Calculated properties

Calculations on an unsupported 6-cation-layer Hf0.5Zr0.5O2 (-111) slab cleaved from the monoclinic P21/c phase (Hf and Zr in alternate planes, with 2 H2O taken up on each face, doped with 2 N for O and 1 O vacancy per 44 Å² cell, dopants in the outermost cation layer at the face with the higher vacuum level before doping) with PBEsol on r2SCAN+rVV10 geometries (remark: the same calculation in r2SCAN+rVV10 missed its lab check) yield a segregation energy relative to dopants at the film center (negative when segregation is favored) of -1.806 eV per N.